- Hf2N2Te in P42/mmc: DFT-r2SCAN rigidity modulus 48 GPa, Young's modulus E 126 GPa
- K2Pt2In in C2/c: r²SCAN+rVV10 rigidity modulus 17 GPa, Young's modulus E 46 GPa
- LiMgAlP2 in Pna21: DFT-r2SCAN rigidity modulus 34 GPa, Young's modulus E 85 GPa
- MgSc7In8Te16 in C2/m: DFT-r2SCAN rigidity modulus 23 GPa, Young's modulus E 58 GPa
- Ba6Ca2La6AgW6O36 in P-1: r²SCAN+U+rVV10 rigidity modulus 50 GPa, Young's modulus E 131 GPa
- CsRh10Al8Te2 in I4/mmm: DFT-r2SCAN rigidity modulus 60 GPa, Young's modulus E 147 GPa
- NaBi3Se5 in C2/m: r²SCAN+rVV10 rigidity modulus 19 GPa, Young's modulus E 49 GPa
- Zn5O4F2 in Pmn2_1: DFT-r2SCAN rigidity modulus 41 GPa, Young's modulus E 111 GPa
- MnTiO4 in P4_2/m: r²SCAN+U rigidity modulus 48 GPa, Young's modulus E 128 GPa
- CsK3LaBi3S8 in R-3m: DFT-r2SCAN rigidity modulus 23 GPa, Young's modulus E 58 GPa
- Pt5SiSb in P4/mmm: DFT-r2SCAN rigidity modulus 26 GPa, Young's modulus E 76 GPa
- CrHf2N4 in Pbam: DFT-r2SCAN rigidity modulus 127 GPa, Young's modulus E 326 GPa
- SiSe2 in C2/c: r²SCAN+D4 rigidity modulus 13 GPa, Young's modulus E 33 GPa
- HfTaB4 in Cmcm: DFT-r2SCAN rigidity modulus 234 GPa, Young's modulus E 552 GPa
- ordered In0.5Al0.5P in F-43m: r²SCAN+rVV10 rigidity modulus 41 GPa, Young's modulus E 105 GPa
- ZrCoSi in Pnma: DFT-PBEsol rigidity modulus 106 GPa, Young's modulus E 266 GPa